Computed values

Calculations on GaAlAs2 [Cm, #8] (-0.8% uniaxial strain along [100]) with MACE-MPA-0+D3(BJ) (machine-learned potential) yield an energy difference ΔE with respect to the unstrained lattice of 0.537 meV atom⁻¹ and an applied uniaxial stress (σ > 0 for tension) of -0.942 GPa. Calculations on FeCo3 [Pm-3m, #221] with PBEsol yield a K0 of 223 GPa. With PBE, we obtain for CSiO4 [F-43m, #216] (remark: doubtful) a hole conductivity effective mass (directional harmonic mean) of 1.454 m_0. Calculations on CaBe2Ge2-type SrPt2As2 with r2SCAN yield an average DOS within approximately ±0.2 eV of the Fermi level of 0.547 states/eV per atom. With CHGNet 0.3.0 (machine-learned potential), we obtain for Be12Pt [I4/mmm, #139] (+0.75% uniaxial strain along [001]) an atomic volume of 8.4 Å^3/atom. Calculations on Al2SnO5 [Pnma, #62] with rigid-ion Morse (force field) yield a lowest zone-center optical phonon frequency (negative if imaginary) of -94.86 cm-1. With LDA, we obtain for In3Ga2Al3P8 [Cm, #8] (+1.5% biaxial strain in the (001) plane, other dimensions held) (remark: doubtful: the result may owe much to the strain of another method's geometry) a theoretical energy band gap of 1.08 eV. Calculations on Hf4AlN3 [P63/mmc, #194] (+0.5% biaxial strain in the (0001) plane) with PBE yield a lattice constant a of 3.212 Å, a unit-cell parameter c of 24.72 Å, a mass per unit volume of 11.77 g cm⁻³, an average distance from each atom to its closest neighbor of 2.338 Å, a smallest first-neighbour distance of aluminum of 2.947 Å and a largest Al–ligand distance in the first coordination shell of 3.212 Å.